First-principles data

compound, symmetry, system, theory, quadrupole coupling constant of ⁶⁷Zn [MHz], net spin within the atom's Voronoi cell [electrons]
InGaZnO4, P2/m, "fluorine on the oxygen site complexed with lithium on the zinc site (FO–LiZn), Ga and Zn ordered in rows, charge +2, spin 1, on the O site with 3 In and 1 Zn at a mean 2.12 Å, about C1 symmetry, nucleus: Zn with 4 O at 1.93 to 1.99 Å, 2.55 Å from the atom with the most spin", DD-PBE0 on HSE06 geometries, -6.89, 0.008